First-principles data

r2SCAN predicts that a Ga atom (bonded to 4 O; 3.88 Å from the defect) at interstitial H (charge -1; as H on metal; nearest metals Ga at 1.6 Å, Ga at 2.0 Å, Ga at 2.7 Å, Ga at 2.8 Å and Ga at 3.2 Å) in amorphous Ga2O3 (remark: such values missed their lab check; a learned potential made the glass; usually not the lowest form at this charge) has a ⁷¹Ga quadrupolar coupling constant C_Q of 16.6 MHz and a η_Q of 0.58.
HSE06 on r2SCAN geometries gives a Ga atom (with a share of the trapped electrons; neighbours O at 1.85, 1.85, 1.89 and 1.91 Å; nearest metal In at 2.95 Å; 2.2 Å from the defect) at an O vacancy (charge 0; the missing O was bonded to 3 In and 1 Ga; nearest metals In at 2.1 Å, In at 2.1 Å, Ga at 2.2 Å, In at 2.4 Å and In at 2.6 Å) in amorphous In-Ga-Zn oxide (In:Ga:Zn = 3:1:1) (remark: such values missed their lab check; a learned potential made the glass; it may ionize in a larger cell) a ⁷¹Ga quadrupolar coupling constant C_Q of 28.2 MHz and a η_Q of 0.57.
LAK on r2SCAN geometries gives a Ga atom (bonded to 4 O; 3.15 Å from the defect) at interstitial H (charge +1; as a hydroxyl; nearest metals Ga at 2.4 Å, Zn at 2.6 Å, Ga at 3.2 Å, In at 3.2 Å and Ga at 3.4 Å) in reduced-density amorphous InGaZnO₄ (ρ = 4.75 g cm⁻³) (remark: such values missed their lab check; a learned potential made the glass; includes a lasting rearrangement of the glass) a ⁷¹Ga quadrupolar coupling constant C_Q of -8.1 MHz.
LAK on r2SCAN geometries gives a Ga atom (bonded to 4 O; 3.28 Å from the defect) at interstitial H (charge -1; as H on metal; nearest metals Zn at 1.7 Å, Zn at 1.7 Å, Zn at 2.4 Å, Zn at 3.1 Å and In at 3.1 Å) in amorphous In-Ga-Zn oxide (In:Ga:Zn = 1:3:2) (remark: such values missed their lab check; a learned potential made the glass; usually not the lowest form at this charge) a ⁷¹Ga quadrupolar coupling constant C_Q of -23.5 MHz.